Task: estimate the r²SCAN+D4 result for Ti3Te7 [Pmmn, no. 59].
Answer: magnetization M 0.00 Bohr magnetons per atom

Q: What does r2SCAN give for CdCeF6 [R-3, no. 148]?
A: The volume per atom is 20.5 Å3/atom.

Q: What does r2SCAN give for La4O5Se [P-3m1, no. 164]?
A: The mass density is 6.42 g/cm^3, the energy relative to competing phases is 9 meV atom⁻¹ and the cohesion energy is 6.77 eV atom⁻¹.

Task: estimate the r2SCAN result for the neutral O vacancy in V2MgO4 [I41/amd, no. 141] (oxygen chemical potential at its upper limit).
Answer: formation enthalpy 5.99 eV

Q: What does r2SCAN give for LiAlTa2WO10 [P-421m]?
A: The mass density is 7.52 g/cm^3, the energy relative to competing phases is 20 meV atom⁻¹ and the cohesion energy is 6.70 eV atom⁻¹.

Task: estimate the r2SCAN result for Ir5TiGa4O20 [Cmmm, no. 65].
Answer: formation energy per atom -1.47 eV atom⁻¹

Task: estimate the r²SCAN+rVV10 result for Ga3RbTe4 [Cm, no. 8].
Answer: K_0 23 GPa

Task: estimate the r2SCAN result for AlMnFe2(001) [I4/mmm, no. 139] (slab: large).
Answer: N adsorption energy (r2SCAN) -1.70 eV, O adsorption energy (r2SCAN) -1.64 eV and r2SCAN adsorption energy of N relative to that of O -0.06 eV

Task: estimate the r²SCAN+rVV10 result for BiSr2Li3(11-23) [R-3m, no. 166].
Answer: work function Φ 2.77 eV

Task: estimate the r²SCAN+rVV10 result for ScBa3Sb3 [Cmce, no. 64].
Answer: mass density 4.82 g/cm^3, energy relative to competing phases 6 meV atom⁻¹ and cohesion energy 4.00 eV atom⁻¹

Task: estimate the r2SCAN result for Ti47VGe47B [Pm] (remark: the magnetic order is undecided).
Answer: magnetization M 0.00 Bohr magnetons per atom

Q: What does r2SCAN give for NiP [P63/mmc, no. 194]?
A: The formation energy per atom is -0.42 eV atom⁻¹.